{"compound": "Sr2PI", "space_group": "P-3m1", "method": "hybrid DFT (HSE06)", "theoretical E_g (direct) [eV]": 2.272}